GFN1-xTB (tight binding) gives SiSn (I4̄m2, No. 119) (P = 4 GPa) a volume of 18.3 Å³/atom.
DFT-PBE gives zinc-blende InP (F4̄3m, No. 216) ((001)-plane biaxial strain: +1%, cell clamped out of plane) a mean distance to the nearest neighbour of 2.597 Å, a shortest distance from In to its first shell of neighbours of 2.597 Å and a longest distance from In to its first shell of neighbours of 2.597 Å.
LAK gives W₂CoNi (P4/mmm, No. 123) (remark: not the ground state) a density of states within about 0.2 eV of the Fermi level of 0.746 states/eV per atom, a spin polarisation near the Fermi level of 13.06 % and a largest spin moment on one atom of 1.773 μB.
DFT-PBE predicts that CoVO₄ (Cmmm, No. 65) (+2% biaxial strain parallel to (100)) has a longest distance from O to its first shell of neighbours of 1.959 Å and a strain normal to the (100) plane of -0.736 %.
rSCAN gives Cu₂InGaO₄ (P3̄m1, No. 164) a volume of 12.3 Å³/atom.
DFT-PBE predicts that a sheet of Pb2Sn2I7Br (+1% biaxial strain in its plane) has a mean distance to the nearest neighbour of 3.179 Å, a height between the outermost atoms of 3.717 Å, a shortest distance from I to its first shell of neighbours of 3.221 Å and a longest distance from I to its first shell of neighbours of 3.288 Å.
DFT-PBEsol predicts that Ru₂IrNiAl₄ (R3̄m, No. 166) has a density of 9.030 g/cm³, a mean distance to the nearest neighbour of 2.522 Å, a lattice constant a of 4.181 Å, a lattice constant c of 20.45 Å and a mean distance from the Ir site to its 8 nearest neighbours of 2.568 Å.
MACE-MPA-0 (machine-learned potential) gives HfSnSe4 (P4/mmm) (at 1 GPa) a volume of 24.2 Å³/atom.